Computed values

## reaction 3 Ir(acac)(CO)2(g) + 10 SiH2I2(g) → Ir3Si5(s) + 3 CH3C(O)CHCCH2(g) + 5 SiI4(g) + 3/2 CO2(g) + 9/2 CO(g) + 10 H2(g) + 3/2 H2O(g), acac: acetylacetonate
rev-vdW-DF2 results
remark: this method missed its lab check, putting depositions too far uphill
ΔE_elec of reaction: 2.19 eV
ΔG_rxn (200 °C, each gas at 1 bar): -5.82 eV
ΔG_rxn (300 °C, each gas at 1 bar): -7.29 eV
ΔG_rxn (400 °C, each gas at 1 bar): -8.77 eV

## gaseous OsF4⁻, quartet, anion of: osmium tetrafluoride
ωB97X-D3(BJ) results
centre-to-ligand Os–F distance: 1.910 Å
F-Os-F bond angle (min.): 90 °
largest angle subtended at Os by two F atoms: 180 °

## monolayer h-BN, reaction HfCl4 → HfCl3* + Cl* (dissociative adsorption), simulation cell of area 1.35 nm²
r2SCAN+rVV10 results
new Hf-N bond length in the product: 2.48 Å
new Cl-B bond length in the product: 2.02 Å

## the gas-phase reaction WO2Cl2 → WO2Cl + Cl
a collision-limit estimate on PBE0-D3(BJ) results
remark: not checked against measurements
log₁₀ of the upper-bound high-pressure-limit rate coefficient in s⁻¹ at 200 °C: -31.6
log₁₀ of the upper-bound high-pressure-limit rate coefficient in s⁻¹ at 300 °C: -23.1
log₁₀ of the upper-bound high-pressure-limit rate coefficient in s⁻¹ at 400 °C: -17.1

## a-InGaZnO4 (low density, 5.53 g/cc), O atom (bonded to 2 Ga and 2 Zn; 3.84 Å from the defect) at an O vacancy (charge +2; the missing O was bonded to 1 In, 2 Ga and 1 Zn; nearest metals Ga at 2.1 Å, Ga at 2.2 Å, In at 2.5 Å, Zn at 2.8 Å and Ga at 3.7 Å)
r2SCAN results
remark: such values missed their lab check; a learned potential made the glass
¹⁷O quadrupolar coupling constant C_Q: -3.30 MHz
η (EFG): 0.87

## surface reaction CHCHCHCHCCH(a) → CHCHCH(a) + CHCCH(a) over Si-terminated PtSi(011) (axes b < a < c)
harmonic transition-state theory on optB88-vdW//rev-vdW-DF2 results
remark: the same calculation in rev-vdW-DF2 missed its lab check on barriers
log10 k_fwd (s⁻¹) at 200 °C: -2.2
log10 k_fwd (s⁻¹) at 300 °C: 0.5
log10 k_fwd (s⁻¹) at 400 °C: 2.4
log10 kb (s⁻¹ per site, unit coverages) at 300 °C: 1.0

## (101) surface of α-cristobalite SiO2 with a single-silanol density of 4.9 nm⁻², N atom (in C4H12NSi; bonded to H, C and Si; accepting an H bond from O, donating an H bond to O) of the adsorbed product of the step O-H* + SiH2(NHtBu)2 → O-SiH2(NHtBu)* + tBuNH2, coverage 0.61 × 10¹⁴ cm⁻²
r2SCAN on r2SCAN+rVV10 geometries results
remark: the product may have lower forms
atoms-in-molecules (AIM) charge on N in the ground state: -1.58 e
final-state partial charge on N from Bader analysis, including the charge of the core hole: -1.36 e
screening electrons gained by the adsorbate with the core hole (Bader count, which overstates charge transfer): 0.14

## clean Si(001)-2×1, reaction SiH3CH3(g) → SiH2CH3* + H* (dissociative adsorption) at facing atoms of two dimer rows (bare Si and bare Si), 2.36 nm² cell
r2SCAN+rVV10 results
d(Si–Si) at the TS (bond formed): 3.19 Å
transition-state interatomic distance of the H–Si bond made in the reaction: 1.70 Å
transition-state interatomic distance of the Si–H bond broken in the reaction: 1.64 Å
lower bound on the imaginary mode frequency at the first-order saddle point: 48 cm-1

## Si substituting for Ni at the Σ9 (221)[1-10] symmetric tilt grain boundary in CsCl-type NiAl, 1.35 solute atoms per nm²
r2SCAN results
remark: a lower structure may exist
min. Si-Ni interatomic distance, d_min: 2.26 Å
min. Si-Al interatomic distance, d_min: 2.52 Å
Bader charge on the silicon solute: -1.23 e
normal expansion relative to the clean grain boundary: 0.06 Å

## Co (cobalt metal) [P63/mmc, no. 194], cleavage fracture on a (0001) plane decorated with Al_Co substitutional defects, 4.78 Al atoms/nm² (1 per 4 primitive surface cells), charge-neutral supercell, cleaved between atomic layers 1.98 Å apart
r2SCAN on rescaled PBEsol geometries results
remark: not checked against measurements
change in rigid work of separation per Al atom relative to the pure crystal: -0.52 eV
peak tensile stress in unrelaxed cleavage, approximated by the stress at PBEsol's peak-stress opening: 32.4 GPa
estimated change in peak cohesive stress (σ_max − σ_max,pure)/σ_max,pure at the PBEsol peak-traction opening: -6.7 %

## Al (aluminium) [Fm-3m, no. 225], under negative hydrostatic pressure
RPBE results
hydrostatic stress σh (tension positive) at 0.8% average linear strain: 1.71 GPa
hydrostatic stress σh (tension positive) at 2% average linear strain: 3.91 GPa
hydrostatic stress σh (tension positive) at 4% average linear strain: 6.75 GPa
hydrostatic stress σh (tension positive) at 6% average linear strain: 8.72 GPa
hydrostatic stress σh (tension positive) at 8% average linear strain: 10.0 GPa
hydrostatic stress σh (tension positive) at 10% average linear strain: 10.8 GPa

## gaseous Mo(NCMe)2⁻, quartet, anion of: bis(acetonitrile)molybdenum
ωB97M-V//ωB97X-D3(BJ) results
remark: spin-contaminated
ΔE_elec(sextet − quartet): 0.33 eV

## gaseous Mn(CO)3, name: tricarbonylmanganese
PBE0-D3(BJ)//ωB97X-D3(BJ) results
remark: not checked against measurements; the double hybrid and the other functionals disagree; a ground state's spin is unsure
negative-ion vertical detachment energy: 1.72 eV

## C (carbon) [Fd-3m, no. 227], Pt substitutional, defect charge +1, spin moment 1 μB, 1×10²⁰ defects per cm³, phonon-electron scattering not included
HSE06 (partly with r2SCAN force constants) + T-matrix and Boltzmann transport results
remark: the same calculation in r2SCAN missed its lab check on dopants that give free carriers; leaves out scattering by the defect's spin or reorientation; rough, as its electronic state depends on the k-points; the force constants are rough
phonon thermal conductivity kph at 300 K for a Casimir length of 20 nm: 61.3 W/(m K)
phonon thermal conductivity kph at 300 K for a Casimir length of 100 nm: 155 W/(m K)
phonon thermal conductivity kph at 300 K for a Casimir length of 1000 nm: 261 W/(m K)

## Si–N scission reaction between F⁻ and a water-solvated silicon nitride cluster (Si(NH2)2F-NHSiH3), 4 additional explicit water molecules, 1 M etchant, associative mechanism
ωB97M-V/SMD//B3LYP-D4 results
remark: this method missed its lab check
Gibbs energy of the third reaction intermediate (adduct) minus the summed Gibbs energies of the individual reactants at 25 °C: 22.6 kJ mol⁻¹
free energy of the adduct INT4 relative to the isolated reactants at 25 °C: 40.4 kJ mol⁻¹
Gibbs energy at 25 °C of the fifth transition state, in which the silicon–nitrogen bond breaks, measured from the separate reactants: 51.7 kJ mol⁻¹
relative free energy of the product complex (PC) at 25 °C, with the sum of the isolated reactants set to zero: -22.9 kJ mol⁻¹

## Al-doped tetragonal (P42/nmc) HfO2 with Al on 18.8% of cation sites and compensating vacancies on 4.69% of O sites, no applied stress, one SQS realization with cell contents Hf26Al6O61
r2SCAN+rVV10 results
remark: the tetragonal cell is distorted, and is tetragonal only on average
mass density ρ: 9.311 g/cm³
effective polar phonon frequency: 278 cm-1

## Mg_i in amorphous Si3N4, 0 charge state, average over supercells
HSE06 on r2SCAN geometries results
remark: not checked against measurements; a learned potential made the glass; the guest binds to a flaw of the glass in some cells
ΔE‡ for 10 Å migration from the lowest-energy site: 3.73 eV

## reaction Mo((CH3)3CN)2(N(CH3)2)* → Mo((CH3)3CN)2* + N(CH3)2* on Mo(110)
harmonic transition-state theory on optB88-vdW//rev-vdW-DF2 results
remark: the same calculation in rev-vdW-DF2 missed its lab check on barriers; a ligand is bound by another atom than usual
log10 kb (s⁻¹ per site, unit coverages) at 300 °C: 2.2

## otherwise clean Si(001)-2×1, with its top layer of Ge, reaction SiH2Cl* → SiH2* + Cl* (decomposition of an adsorbed fragment; the group's Cl moves to a surface Ge atom that is three or more bonds from its site, and its Si atom bonds to a surface Ge atom that is two bonds from its site) at the two atoms of one dimer (Ge-SiH2Cl and Ge-Cl), 2.36 nm² cell
transition-state theory on HSE06-D3(BJ)//r2SCAN+rVV10 results
remark: r2SCAN+rVV10 missed its lab check on barriers; a state with two lone dangling bonds may have a lower, spin-polarized form
log10 of the rate constant in s⁻¹ at 400 °C: 5.1
log10 of the rate constant in s⁻¹ at 600 °C: 6.7
log10 of the rate constant in s⁻¹ at 800 °C: 7.6
log10 of the rate constant in s⁻¹ at 1000 °C: 8.3

## Zr on W's site beside an adatom of H in free-standing monolayer 2H-WS2
HSE06 results
remark: the same atoms are lower as another defect; a lower bound, as the guest's own compounds aren't counted; not checked against measurements
formation energy of the uncharged defect under tungsten-rich conditions, with zirconium from hexagonal close-packed zirconium and hydrogen from H2 gas: -0.17 eV
formation energy of the uncharged defect under sulfur-rich conditions, with zirconium from hexagonal close-packed zirconium and hydrogen from H2 gas: -2.92 eV

## GaMe3 adsorbed on hydroxylated monoclinic HfO2(-111), with 2.3 terminal OH and 2.3 bridging OH per nm², adsorbed without dissociation, 0.76/nm²
RPA@PBEsol//r2SCAN+rVV10 results
remark: not checked against measurements
adsorption energy, defined as E(adsorbate/surface) − E(surface) − E(free adsorbate): -1.10 eV

## dissociation of adsorbed CH3OH into adsorbed CH2OH and H on F-precovered Ir(111) (3.9 F atoms per nm²), A = 1.03 nm²
rev-vdW-DF2 results
C-H separation at the saddle point for the dissociating bond: 1.47 Å
magnitude of the imaginary frequency at the transition state in the rigid-slab approximation: 723 cm-1
net adsorbate charge at the transition state from Bader analysis: 0.26 e
ZPE correction to the forward barrier: -0.14 eV

## superlattice built from repeated rutile TiO2/HfO2 (001) bilayers, layers alternately 2 and 2 cation planes thick, unstressed I-4 cell, parent rutile coordinate system with a ≤ b
r2SCAN+rVV10 results
remark: this method missed its lab check; functionals give different space groups; undoped rutile TiO2 comes out much too soft
soft-mode frequency ωs in the a direction: 85 cm-1
ω_soft (E ∥ b): 85 cm-1
soft-mode frequency ωs in the c direction: 236 cm-1
soft-mode fraction of the ionic dielectric constant along a: 0.30
relative weight of the soft mode in the phonon part of the permittivity (E ∥ b): 0.30
proportion of the ionic dielectric response along c arising from the soft phonon: 0.89

## amorphous multicomponent oxide with In, Ga and Zn cations in a mole ratio of 2:1:2, O atom (bonded to 2 In and 1 Ga; to 2 In, 1 Ga and 1 Zn without the defect; 2.78 Å from the defect) at an O vacancy holding one H (charge +1; as H on metal; the missing O was bonded to 3 In and 1 Ga; nearest metals Ga at 1.9 Å, In at 2.2 Å, In at 2.4 Å, In at 2.5 Å and Ga at 3.4 Å)
r2SCAN results
remark: not checked against measurements; a learned potential made the glass; without the cell's charged background, about 0.2 eV higher per unit of positive charge; with the core hole its sign may differ
initial-state contribution to the O 1s binding energy shift from the average over O atoms in the defect-free film: -0.12 eV
O 1s binding energy shift in the initial-state approximation, relative to the same atom without the defect: -0.12 eV